First-principles data

## monoclinic In3Ga5Se6S2 in Pm, neutral Se monovacancy (site 5 of 6), pure-element reservoirs, 32-atom supercell
rVV10 results
energy of formation: 1.81 eV

## hexagonal americium(III) chloride in P63/m, (0001)-oriented surface, 8.2 Å thick
DFT-PBEsol results
average nearest-neighbor distance: 2.686 angstrom
distance between the top and bottom atomic planes of the slab: 6.823 angstrom
minimum nearest-neighbour distance: 2.661 angstrom

## Cu4Sn3Bi in Pmm2
MACE-MPA-0 (machine-learned potential) results
bulk elastic modulus: 66 GPa

## trigonal CaAg2S2 in P-3m1, (11-20)-oriented surface, 6.2 Å thick
DFT (LDA) results
remark: doubtful: it includes the strain energy of another functional's geometry
specific surface energy: 0.86 J/m²

## cubic platinum(II) sulfide in Fm-3m
DFT-PBEsol results
bulk elastic modulus: 179 GPa

## FeCo3B4 in Cmc21
OFR2 results
density of states within about 0.4 eV of the Fermi energy: 0.650 states/eV per atom
spin polarization P close to the Fermi level: -32.08 %
maximum local spin moment: 0.688 μ_B

## monoclinic Cr3N2 in C2/m, substitutional C impurity at the N site (site 2 of 3), 1 of 18 replaced
DFT-r2SCAN results
lattice constant a: 13.41 angstrom
unit-cell parameter b: 2.713 angstrom
unit-cell parameter c: 7.488 angstrom
average distance from the impurity site to the 6 nearest atoms: 2.018 angstrom
relative change in mean atomic volume: 0.150 %

## tetragonal Ag4TeSe5 in I4/m, substitutional S impurity at the Se site (next to 5 Ag and 1 Te), 1 of 15 replaced
DFT-PBEsol results
substitution energy E_sub: 0.08 eV

## CrRu2Zn in P4/mmm, (110) surface, 4.1 Å film
DFT-r2SCAN results
average nearest-neighbor distance: 2.384 angstrom
distance between the top and bottom atomic planes of the slab: 2.446 angstrom
minimum nearest-neighbour distance: 2.302 angstrom

## tetragonal ScCuOS in P4/nmm
DFT (LDA) results
formation energy per atom: -2.16 eV/atom

## orthorhombic MgHg4SeTe4 in Imm2, (010)-oriented surface, 9.1 Å thick
DFT-r2SCAN results
remark: doubtful: the cells may differ in a second way, such as a distortion that only some of them made, so their differences needn't come from the stated change
ionisation energy: 5.29 eV

## rhombohedral bismuth telluride, substitutional Mn impurity at the Bi site, 1 of 14 replaced
HSE06+D3(BJ) results
calculated width of the largest electronic gap close to E_F: 0.847 eV
total magnetic moment per cell: 4 μ_B
maximum local spin moment: 4.438 μ_B
expt.: undoped Bi2Te3 (R-3m): band gap = 0.13 eV (298 K)

## rhombohedral Ga3AlAs4 in R3m, neutral As monovacancy (site 7 of 8), pure-element reservoirs, 48-atom supercell
DFT (LDA) results
remark: doubtful: it includes the strain energy of another functional's geometry
energy of formation: 3.48 eV

## Cd2HgO3 in R-3m
DFT-PBEsol results
bulk elastic modulus: 110 GPa

## trigonal La2YLu3O9 in P3m1
HSE03 results
calculated width of the largest electronic gap close to E_F: 5.250 eV
calculated energy separation between the highest filled and lowest empty states: 5.250 eV

## ZnAlPS, slab model of the (11-20) surface, ≈13-Å-thick layer, indices in the ordered crystal's lattice basis
DFT-r2SCAN results
electron affinity χ: 3.88 eV